The reaction O-H* + Mo(C6H6)2 → O-Mo(C6H6)(C6H6·H)* at a full inhibitor layer of (dimethylamino)trimethylsilane (bound by SiMe3(NMe2) + H* → SiC3H9* + C2H7N; 2.8 per nm²), less one molecule per cell, on amorphous SiO2 surface bearing 4.1 OH groups per nm² (supercell area of 1.45 nm²) was studied in r2SCAN+rVV10 (remark: one patch of a glass that a learned potential made; the slab has a lower form), where its Bader charge on the reacting O atom in the transition state equals -1.47 e, its Bader charge on the reacting H atom in the transition state equals 0.36 e, its Bader charge on the reacting Mo atom in the transition state equals 1.29 e and its Bader charge on the reacting C atom in the transition state equals -0.28 e.

A Ga atom (bonded to 5 O; 3.77 Å from the defect) at an O vacancy holding two H (charge 0; as two H on metals; the missing O was bonded to 3 Zn; nearest metals Zn at 1.6 Å, Zn at 2.1 Å, Zn at 2.3 Å, Zn at 3.1 Å and In at 3.7 Å) in a-InGaZnO4 (cooling rate 270 K/ps) was studied in r2SCAN meta-GGA (remark: such values missed their lab check; a learned potential made the glass; the sign means little, as η is near 1), where its ⁷¹Ga C_Q equals 16.8 MHz and its quadrupolar asymmetry parameter η_Q equals 0.93.

an isolated slab with 6 metal-atom layers built from bulk ferroelectric Pca21 HfO2 in the (001) orientation (c as polar axis, F⁻ bound to the positive polar surface and F on O sites of the negative one, areal density 1 per 26 Å² each) was studied in r2SCAN+rVV10 (remark: not checked against measurements), where its surface energy γ (mean of both faces, relative to the crystal and free HF and H2O at 0 K) equals 1.4 J/m2, its E − E_ref (ref.: bulk monoclinic P21/c with isolated HF and H2O at 0 K) equals 419.4 meV per cation, its ΔE_bulk of the parent phase relative to the m-phase (P21/c) equals 44.8 meV per cation and its vacuum level step across the film (positive-polarization side minus negative-polarization side) equals -0.99 eV.

2-atom Pt cluster on the Mo(110) surface (minimum-energy configuration found, non-reacted with the surface) was studied in DFT (PBEsol) (remark: the same calculation in r2SCAN+rVV10 missed its lab check; the program warned about an electronic state), where its per-atom atomisation energy of the adsorbed cluster into gas-phase atoms, leaving the clean slab equals 6.96 eV.

Within rev-vdW-DF2//r2SCAN+rVV10, Si(110) bearing one H per top Si atom, following adsorption of 3.2 HF per nm² (cell area 1.25 nm²) (remark: a rebuilt layer, which a real surface needn't reach; r2SCAN+rVV10 missed its lab check on level shifts) is found to have a change in the vacuum level from the unmodified surface, with potentials aligned deep in the slab of 0.39 eV.

Within rev-vdW-DF2, PO* + * → O* + P* on Ru(0001), with * a surface site (remark: this method missed its lab check) is found to have an E_TS − E_IS, with the adsorbed reactant as initial state of 0.75 eV.

Migration of the Li interstitial in WSi2 (No. 139) was studied in PBEsol on r2SCAN geometries (remark: not checked against measurements; may not be converged with the cell's size), where its solution energy at the highest saddle point, relative to bulk Li equals 5.78 eV.